{"formula": "Si–N scission of a water-solvated silicon nitride cluster (Si(NH₂)₃-NHSiH₃) by H₃PO₄ in combination with the H₃O⁺ cation", "case": "3 additional explicit water molecules, 1 M preassociated etchant, associative pathway", "xc": "LC-ωPBE-D3(BJ)/SMD//B3LYP-D4", "remark": "this method missed its lab check", "Gibbs energy of the product complex relative to the separated reactants (25 °C) [kJ/mol]": -139.1}
{"formula": "breaking of the Si-Ge bond in a cluster model of SiGe, SiF₃-GeH₃, on reaction with HF₂⁻ in the aqueous phase", "case": "3 additional explicit water molecules, 1 M etchant, associative mechanism", "xc": "ωB97M-V/C-PCM//B3LYP-D4", "remark": "this method missed its lab check; a structure keeps a stray imaginary mode", "Gibbs energy of the product complex relative to the separated reactants (25 °C) [kJ/mol]": -141.2}
{"formula": "the aqueous oxidation of the Ga-P bond of Ga(OH)2(H2O)-PH2 (a cluster model of GaP) by HO2⁻", "case": "3 further explicit waters, etchant at 1 mol/L, multistep oxidation", "xc": "PBE0-D3(BJ)/SMD//B3LYP-D4", "remark": "this method missed its lab check; includes the metal's uptake of water; the metal may hold too few waters", "Gibbs energy of the product complex relative to the separated reactants (25 °C) [kJ/mol]": -384.1}
{"formula": "Si–N scission of a water-solvated silicon nitride cluster (Si(NH₂)₃-NH₂) by HF in combination with the H₃O⁺ cation", "case": "3 additional explicit water molecules, 1 M preassociated etchant, associative pathway", "xc": "ωB97M-V/SMD//B3LYP-D4", "remark": "this method missed its lab check", "Gibbs energy of the product complex relative to the separated reactants (25 °C) [kJ/mol]": -214.1}
{"formula": "the aqueous cleavage of the Ti-O bond of Ti(OH)2F-OTi(OH)3 (a cluster model of TiO2) by HCl", "case": "3 further explicit waters, etchant at 1 mol/L, its parts already together, a path on which the metal first binds the new group", "xc": "r2SCAN-D4/SMD//B3LYP-D4", "remark": "this method missed its lab check; includes the metal's uptake of water; the metal may hold too few waters; forms with a further bridge, which can be much lower, were left out", "Gibbs energy of the product complex relative to the separated reactants (25 °C) [kJ/mol]": 11.3}
{"formula": "water attack on B(OH)F–OSi(OH)₃ with B–O bond rupture in the aqueous phase (molecular model of borosilicate glass)", "case": "3 additional explicit water molecules, pure water, associative mechanism", "xc": "r2SCAN-D4/SMD//B3LYP-D4", "remark": "this method missed its lab check", "Gibbs energy of the product complex relative to the separated reactants (25 °C) [kJ/mol]": 1.9}
{"formula": "aqueous cleavage of the Si-O bond of Si(CH2NH2)(OH)2-OSiH3 (a cluster model of a low-k film or a silane's monolayer) by water (helped by H3PO4)", "case": "3 additional explicit water molecules, 1 M etchant, associative mechanism", "xc": "ωB97M-V/SMD//B3LYP-D4", "remark": "this method missed its lab check", "Gibbs energy of the product complex relative to the separated reactants (25 °C) [kJ/mol]": -31.1}
{"formula": "aqueous cleavage of the Si-O bond of SiF2-O in the ring SiF2O(SiH2O)3 (a cluster model of SiO2) by water", "case": "3 additional explicit water molecules, pure water, associative mechanism", "xc": "r2SCAN-D4/SMD//B3LYP-D4", "remark": "this method missed its lab check", "Gibbs energy of the product complex relative to the separated reactants (25 °C) [kJ/mol]": 17.1}
{"formula": "scission of the Si-N bond of Si(OH)₃-NHSiF₃ (a Si3N4 model cluster) by OH⁻ in aqueous solution", "case": "3 additional explicit water molecules, 1 M etchant, associative mechanism", "xc": "r2SCAN-D4/SMD//B3LYP-D4", "remark": "this method missed its lab check", "Gibbs energy of the product complex relative to the separated reactants (25 °C) [kJ/mol]": -43.4}
{"formula": "aqueous cleavage of the Si-F bond of Si(OSiH3)(OH)2-F (a cluster model of fluorinated SiO2) by acid hydrolysis with H3O⁺", "case": "3 additional explicit water molecules, 1 M etchant, associative mechanism", "xc": "ωB97M-V/C-PCM//B3LYP-D4", "remark": "this method missed its lab check; probably too high, as the hydronium must stay beside the bond", "Gibbs energy of the product complex relative to the separated reactants (25 °C) [kJ/mol]": 67.0}
{"formula": "splitting of the silicon model compound SiF₃-SiH₃ at the Si-Si bond by the OH⁻ anion in water", "case": "3 additional explicit water molecules, 1 M etchant, associative mechanism", "xc": "ωB97M-V/C-PCM//B3LYP-D4", "remark": "this method missed its lab check", "Gibbs energy of the product complex relative to the separated reactants (25 °C) [kJ/mol]": -188.7}
{"formula": "the aqueous cleavage of the Si-Si bond of Si(SiH3)2(OH)-SiH3 (a cluster model of silicon) by OH⁻", "case": "1 further explicit water, etchant at 1 mol/L, associative path", "xc": "ωB97M-V/C-PCM//B3LYP-D4", "remark": "this method missed its lab check; with so few waters the separated reactants lie too high, so the etchant seems too reactive", "Gibbs energy of the product complex relative to the separated reactants (25 °C) [kJ/mol]": -121.2}
{"formula": "Si–Si bond rupture in aqueous medium with F⁻ as the etching species (silicon represented by the cluster Si(OH)₃–SiH₃)", "case": "2 additional explicit water molecules, 1 M etchant, associative mechanism", "xc": "PBE0-D3(BJ)/SMD//B3LYP-D4", "remark": "this method missed its lab check", "Gibbs energy of the product complex relative to the separated reactants (25 °C) [kJ/mol]": -74.9}
{"formula": "reaction of the F⁻ anion with WO₂(OH)–OWO₂OH (model compound for WO₃) that cleaves the W–O linkage in water", "case": "3 extra explicit H2O, [etchant] = 1 M, incoming ligand coordinates to the metal first", "xc": "ωB97M-V/SMD//B3LYP-D4", "remark": "this method missed its lab check; includes the metal's uptake of water; the metal may hold too few waters; forms with a further bridge, which can be much lower, were left out", "Gibbs energy of the product complex relative to the separated reactants (25 °C) [kJ/mol]": -36.3}
{"formula": "the aqueous cleavage of the Si-N bond of SiF3-NHSiH3 (a cluster model of silicon nitride) by two HF", "case": "3 further explicit waters, etchant at 1 mol/L, its parts already together, associative path", "xc": "LC-ωPBE-D3(BJ)/SMD//B3LYP-D4", "remark": "this method missed its lab check", "Gibbs energy of the product complex relative to the separated reactants (25 °C) [kJ/mol]": -67.4}
{"formula": "aqueous In-As scission with H₃PO₄ as the etching species (InCl₂(H₂O)-AsH₂ cluster for InAs)", "case": "3 extra explicit H2O, [etchant] = 1 M, incoming ligand coordinates to the metal first", "xc": "LC-ωPBE-D3(BJ)/SMD//B3LYP-D4", "remark": "this method missed its lab check; includes the metal's uptake of water; the metal may hold too few waters", "Gibbs energy of the product complex relative to the separated reactants (25 °C) [kJ/mol]": 14.3}
{"formula": "the aqueous cleavage of the Si-N bond of SiF2-NH in the ring SiF2NH(SiH2NH)2 (a cluster model of silicon nitride) by acid hydrolysis with H3O⁺", "case": "3 further explicit waters, etchant at 1 mol/L, associative path", "xc": "r2SCAN-D4/SMD//B3LYP-D4", "remark": "this method missed its lab check", "Gibbs energy of the product complex relative to the separated reactants (25 °C) [kJ/mol]": -57.0}
{"formula": "the aqueous oxidation of the In-As bond of In(OH)2(H2O)-AsH2 (a cluster model of InAs) by H2O2 with H3O⁺", "case": "3 further explicit waters, etchant at 1 mol/L, its parts already together, multistep oxidation", "xc": "ωB97M-V/C-PCM//B3LYP-D4", "remark": "this method missed its lab check; includes the metal's uptake of water; the metal may hold too few waters", "Gibbs energy of the product complex relative to the separated reactants (25 °C) [kJ/mol]": -348.1}
{"formula": "the aqueous cleavage of the Si-O bond of SiF3-OAs(OH)2 (a cluster model of arsenic-doped oxide) by water", "case": "3 further explicit waters, in pure water, associative path", "xc": "LC-ωPBE-D3(BJ)/SMD//B3LYP-D4", "remark": "this method missed its lab check", "Gibbs energy of the product complex relative to the separated reactants (25 °C) [kJ/mol]": 4.2}
{"formula": "aqueous cleavage of the Al-O bond of Al(OH)2(H2O)-OSi(OH)3 (a cluster model of a silicate of Al) by HO2⁻ (keeping its O-O bond)", "case": "3 extra explicit H2O, [etchant] = 1 M, incoming ligand coordinates to the metal first", "xc": "ωB97M-V/SMD//B3LYP-D4", "remark": "this method missed its lab check; includes the metal's uptake of water; the metal may hold too few waters; forms with a further bridge, which can be much lower, were left out", "Gibbs energy of the product complex relative to the separated reactants (25 °C) [kJ/mol]": -39.3}
{"formula": "splitting of the silicon model compound Si(OH)₃-SiH₃ at the Si-Si bond by the OH⁻ anion in water", "case": "3 additional explicit water molecules, 1 M etchant, associative mechanism", "xc": "DLPNO-CCSD(T)/CBS//B3LYP-D4 plus ωB97M-V/SMD solvation", "remark": "this method missed its lab check", "Gibbs energy of the product complex relative to the separated reactants (25 °C) [kJ/mol]": -119.7}
{"formula": "the aqueous cleavage of the Si-Ge bond of SiH2(OH)-Ge(SiH3)3 (a cluster model of SiGe) by F⁻", "case": "3 further explicit waters, etchant at 1 mol/L, associative path", "xc": "r2SCAN-D4/SMD//B3LYP-D4", "remark": "this method missed its lab check", "Gibbs energy of the product complex relative to the separated reactants (25 °C) [kJ/mol]": -36.5}
{"formula": "the aqueous cleavage of the Si-N bond of Si(OH)3-N(SiH3)2 (a cluster model of silicon nitride) by H2PO4⁻", "case": "3 further explicit waters, etchant at 1 mol/L, associative path", "xc": "PBE0-D3(BJ)/SMD//B3LYP-D4", "remark": "this method missed its lab check", "Gibbs energy of the product complex relative to the separated reactants (25 °C) [kJ/mol]": -22.2}
{"formula": "cleavage of the Si–O bond by the oxygen atom of NH₂OH in a Si(OH)₂F-OSiH₃ cluster representing SiO₂ in water", "case": "3 additional explicit water molecules, 1 M etchant, associative mechanism", "xc": "r2SCAN-D4/SMD//B3LYP-D4", "remark": "this method missed its lab check", "Gibbs energy of the product complex relative to the separated reactants (25 °C) [kJ/mol]": 15.8}